LAK on r2SCAN geometries gives an O atom (bonded to 2 In, 1 Ga and 1 Zn; 3.65 Å from the defect) at an O vacancy holding two H (charge +2; as one H on metal and a hydroxyl; the missing O was bonded to 1 In, 1 Ga and 2 Zn; nearest metals Ga at 1.8 Å, In at 2.1 Å, Zn at 2.4 Å, Zn at 2.5 Å and In at 3.5 Å) in a-InGaZnO<sub>4</sub> obtained at a quenching rate of 270 K ps⁻¹ (remark: such values missed their lab check; a learned potential made the glass) a NQCC C_Q for ¹⁷O of 0.73 MHz.